DFT results

Q: What does r²SCAN give for Cr4HfTi [#216]?
A: The formation energy is 0.09 eV per atom.

Task: estimate the vdW-DF-cx result for CHf2NNb [#160] (remark: doubtful: it includes the strain energy of another functional's geometry).
Answer: formation energy -1.22 eV per atom

Task: estimate the PBEsol result for GaAl4N5 [Imm2].
Answer: formation energy -1.28 eV per atom

Q: What does r²SCAN give for GaGeK [#194]?
A: The formation energy is -0.29 eV per atom.

Q: What does PBEsol give for cubic perovskite Br3CsGe?
A: The formation energy is -1.26 eV per atom.

Task: estimate the RPA@r²SCAN result for F6Li2Pb [#162].
Answer: formation energy -2.53 eV per atom

Task: estimate the r²SCAN result for GaMg4Sn [#123].
Answer: formation energy -0.17 eV per atom

Task: estimate the LDA result for Ga4InP4Sb [#160] (remark: doubtful: it includes the strain energy of another functional's geometry).
Answer: formation energy -0.25 eV per atom